formula; space group; system; theory; remark; result
Y2ScInN4; P2/m; (001) biaxial strain, ε = -2.4%; PBE; -; hole mass (harmonic mean over directions) 0.452 m_e
KBBF (KBe2BO3F2); -; -; PBE; -; hole mass (harmonic mean over directions) 2.674 m_e
cubic yttrium oxide; -; (001) biaxial strain, ε = -1.2%; PBEsol; doubtful; hole mass (harmonic mean over directions) 3.939 m_e
LaScAl2O6; I-42m; -; PBEsol; -; hole mass (harmonic mean over directions) 1.008 m_e
ScInAlN3; P3m1; +3.6% shear strain between [1-100] and [0001]; AM05; -; hole mass (harmonic mean over directions) 0.572 m_e
In2Ga2SSe3; -; two-dimensional crystal; GLLB-SC; doubtful; hole mass (harmonic mean over directions) 3.028 m_e
AuSe2NbO7; Cmcm; -; LDA; -; hole mass (harmonic mean over directions) 2.296 m_e
LaYAl2O6; R32; -; optB86b-vdW; doubtful; hole mass (harmonic mean over directions) 1.020 m_e
SrAl2HfO6; R32; -; PBEsol; doubtful; hole mass (harmonic mean over directions) 1.935 m_e
SiO2; P6222; +2% biaxial strain in the (11-20) plane; PBE; doubtful; hole mass (harmonic mean over directions) 2.775 m_e
ZrSn2S3Se3; P3m1; -; rev-vdW-DF2; -; hole mass (harmonic mean over directions) 0.609 m_e
SnSiO4; F-43m; -; r2SCAN; doubtful; hole mass (harmonic mean over directions) 2.551 m_e
WMo3Te8; Imm2; (010) biaxial strain, ε = -1%; r²SCAN+rVV10; -; hole mass (harmonic mean over directions) 0.647 m_e
Sc2In2AlN5; R3m; (0001) biaxial strain, ε = -0.8%; PBEsol; -; "hole mass (harmonic mean over directions) 0.555 m_e; energy relative to the unstrained cell 2.258 meV/atom; mean in-plane stress, positive in tension -3.870 GPa"
Sc4InN5; Immm; (100) biaxial strain, ε = +0.75%; PBEsol; -; "hole mass (harmonic mean over directions) 0.452 m_e; energy relative to the unstrained cell 1.685 meV/atom; mean in-plane stress, positive in tension 3.352 GPa"
Ge2SiN4; Pm; +2% uniaxial strain parallel to [010]; LDA; doubtful; "hole mass (harmonic mean over directions) 1.214 m_e; energy relative to the unstrained cell 5.754 meV/atom"
TiSiC2; P-4m2; -; PBE; -; hole mass (harmonic mean over directions) 1.214 m_e
W4SeS7; Cm; (100) biaxial strain, ε = -2.4%; GFN1-xTB (tight binding); -; hole mass (harmonic mean over directions) 1.191 m_e
BaSrZr2O6; R3m; -; rSCAN; -; hole mass (harmonic mean over directions) 1.291 m_e
KYSn2O6; Amm2; 2.5 GPa; PBEsol; -; hole mass (harmonic mean over directions) 1.581 m_e
zinc-blende magnesium sulfide; -; -; LDA; -; hole mass (harmonic mean over directions) 0.647 m_e
KMgNiO6I; P312; (0001) biaxial strain, ε = +1.2%; r2SCAN; doubtful; hole mass (harmonic mean over directions) 3.770 m_e
PbSnHf2O6; P4/mmm; -; revPBE; doubtful; hole mass (harmonic mean over directions) 0.468 m_e
lanthanum tantalate; P2/c; -; PBEsol; -; hole mass (harmonic mean over directions) 1.860 m_e
Ga2SeS; P-6m2; +2% uniaxial strain along [1-100], other dimensions held; GLLB-SC; -; hole mass (harmonic mean over directions) 0.358 m_e
GeSi4C5; Cm; 8 GPa; PBE+D3(BJ); -; hole mass (harmonic mean over directions) 0.480 m_e
InAl5P2As4; Pmm2; (010) biaxial strain, ε = +1.2%; PBEsol; -; "hole mass (harmonic mean over directions) 0.233 m_e; energy relative to the unstrained cell 2.928 meV/atom; mean in-plane stress, positive in tension 1.740 GPa"
KLaSn2O6; P4/mmm; under uniaxial strain of +3% in the [001] direction, other dimensions fixed; PBEsol; doubtful; hole mass (harmonic mean over directions) 1.857 m_e
CsLuC2O6; C2/c; -; r2SCAN; doubtful; hole mass (harmonic mean over directions) 2.939 m_e
Hf3Si3N8; P31c; -; MS2; -; hole mass (harmonic mean over directions) 1.070 m_e
Hf3GeO8; Pmmm; -; r²SCAN+rVV10; -; hole mass (harmonic mean over directions) 1.982 m_e
Ca2ZrHfO6; Fm-3m; -; mBJ; -; hole mass (harmonic mean over directions) 1.596 m_e